Simulation summary

Crystal & System & Method & Maximum atomic displacement in the host lattice [Å] \\
\hline
cubic Laves phase Ir$_{2}$Y & neutral H interstitial (H$_{i}$), cell size N$_{atoms}$ = 24 & DFT (r2SCAN) & 0.090 \\